Calculated properties

Compound & Case & Theory & Ga-O distance (bond to the leaving group) [Å] & Magnitude of the imaginary frequency [cm-1] \\
\hline
the transition state in the aqueous cleavage of the Ga-O bond of Ga(OH)2(H2O)-OZn(OH)(H2O)2 (a cluster model of an oxide of In, Ga, Zn or Sn, such as IGZO or ITO) by acid hydrolysis with H3O⁺ & 3 further explicit waters, etchant at 1 mol/L, hydrolysis; at this point: Ga-O breaks & B3LYP-D4/C-PCM & 2.983 & 97 \\